{"formula": "α-B", "case": "+1.6% uniaxial strain along [11-20]", "measured": "unstrained B (β-rhombohedral, R-3m): hole mass 1.8 m_e", "xc": "r²SCAN", "hole effective mass (harmonic mean over directions) [m₀]": 0.283, "E(ε) − E(0) [meV atom⁻¹]": 2.234, "σ_uniaxial (tensile > 0) [GPa]": 6.147}
{"formula": "V8FeCoZn2", "sg": "I4/mmm", "xc": "PBEsol", "theoretical density [g/cm3]": 7.170, "average nearest-neighbor distance [angstrom]": 2.525, "lattice parameter a [angstrom]": 4.170, "unit-cell edge length c [angstrom]": 17.40, "mean first-shell distance at the V site [angstrom]": 2.672}
{"formula": "Cd2SnPbAs2Sb2", "sg": "P1", "xc": "PBEsol", "N(E) within ~0.2 eV of E_F [states/eV per atom]": 0.062}
{"formula": "KNaMnH6", "sg": "F-43m", "xc": "PBEsol", "lattice parameter a [angstrom]": 7.716, "theoretical density [g/cm3]": 1.780, "average nearest-neighbor distance [angstrom]": 1.885}